Simulation summary

compound & symmetry & case & functional & remark & E_surf [J m⁻²] & expt. \\
\hline
face-centered cubic Pt (111) surface & - & thickness t = 9.0 Å & SevenNet-l3i5 (machine-learned potential) & - & 1.31 & Pt (Fm-3m): mean surface energy = 2.28 J/m² (polycrystal) \\
ScTi3In3 (0001) surface & P63/m & thickness t = 7.0 Å & DFT-PBEsol & - & 1.37 & - \\
AlP3 & R-3m & (11-20) surface, 10.6 Å film & DFT (LDA) & doubtful: it includes the strain energy of another functional's geometry & 0.97 & - \\
CaMgZn2Al & I-4m2 & (100) surface, 6.3 Å film & DFT-HSE06 & doubtful: it includes the strain energy of another functional's geometry & 0.95 & - \\
Ba2AuP (110) surface & Fm-3m & thickness t = 16.5 Å & HSE03 & doubtful: it includes the strain energy of another functional's geometry & 0.49 & - \\
Ag3PTe4 (100) surface & Pmn21 & thickness t = 8.7 Å & r²SCAN+SOC & doubtful: it includes the strain energy of another functional's geometry & 0.22 & - \\
KPdH (100) surface & Cmcm & thickness t = 13.6 Å & vdW-DF2 & doubtful: it includes the strain energy of another functional's geometry & 0.39 & - \\
Al2NP (010) surface & Cm & thickness t = 6.9 Å & DFT-HSE06 & - & 0.97 & - \\
TiPd4Ni3Ge4 & P-42m & (001) surface, 19.2 Å film & DFT-HSE06 & doubtful: it includes the strain energy of another functional's geometry & 0.84 & - \\
Y5RuAg4 (110) surface & P4/mmm & thickness t = 9.9 Å & DFT-HSE06 & doubtful: it includes the strain energy of another functional's geometry & 1.12 & - \\
FeCoSb4 (110) surface & P2/m & thickness t = 8.4 Å & DFT-HSE06 & doubtful: it includes the strain energy of another functional's geometry & 0.61 & - \\
TaRh3 (0001) surface & P63/mmc & thickness t = 8.8 Å & optB88-vdW & doubtful: it includes the strain energy of another functional's geometry & 2.58 & - \\
In3P2As (10-10) surface & P63mc & thickness t = 7.3 Å & PET-OMat-S (machine-learned potential) & - & 0.45 & - \\
SrPdAl3 (100) surface & I4mm & thickness t = 6.5 Å & optB86b-vdW & doubtful: it includes the strain energy of another functional's geometry & 1.17 & - \\
Y2PdCuAl4 (010) surface & Amm2 & thickness t = 8.5 Å & DFT-HSE06 & doubtful: it includes the strain energy of another functional's geometry & 1.57 & - \\
Cs2ThI6 (0001) surface & P-3m1 & thickness t = 13.7 Å & DFT-r2SCAN & - & 0.04 & - \\
TiTaMo2 (010) surface & Cmcm & thickness t = 8.9 Å & PET-OMAD-S (machine-learned potential) & - & 2.56 & - \\
NbMo2 (10-10) surface & P-3m1 & thickness t = 7.8 Å & DFT-r2SCAN & - & 3.07 & - \\
Cs2IrCl4Br2 (100) surface & I4/mmm & thickness t = 3.7 Å & DFT-PBEsol & - & 0.13 & - \\
NbV4Mn5 & P4/mmm & (110) surface, 6.1 Å film & DFT-r2SCAN & doubtful & 2.13 & - \\
YCuBC (100) surface & P4/nmm & thickness t = 3.5 Å & DFT (LDA) & doubtful: it includes the strain energy of another functional's geometry & 2.03 & - \\
Be2Hf (11-20) surface & P6/mmm & thickness t = 7.5 Å & MACE-MPA-0 (machine-learned potential) & - & 2.11 & - \\
FrCdI3 & C2/m & (001) surface, 6.1 Å film & mBEEF & doubtful: it includes the strain energy of another functional's geometry & 0.07 & - \\
SrZn2F6 (11-20) surface & P-31m & thickness t = 5.3 Å & DFT-PBEsol & - & 0.44 & - \\
MgB2S4 (100) surface & I4/m & thickness t = 13.5 Å & PBEsol+D3(BJ) & doubtful: it includes the strain energy of another functional's geometry & 0.62 & - \\
TiSe2 (001) surface & Fd-3m & thickness t = 12.6 Å & DFT-PBEsol & - & 0.46 & - \\
ZrCoCu2 (100) surface & I4/mmm & thickness t = 5.4 Å & PET-OMat-S (machine-learned potential) & - & 2.05 & - \\
GaSb & I-4m2 & (100) surface, 8.2 Å film & SevenNet-l3i5 (machine-learned potential) & - & 0.30 & - \\
Sc7Co2S2 (010) surface & Imm2 & thickness t = 20.3 Å & r²SCAN+rVV10 & - & 2.15 & - \\
MgIrZn (110) surface & I4mm & thickness t = 8.9 Å & DFT-r2SCAN & - & 1.60 & - \\
Ca2BiF (001) surface & P21/c & thickness t = 13.8 Å & vdW-DF3-opt1 & doubtful: it includes the strain energy of another functional's geometry & 0.51 & - \\
TiAg2 (10-11) surface & P6/mmm & thickness t = 11.1 Å & EAM (force field) & doubtful: the reference from which the result counts may be unsound & 1.01 & - \\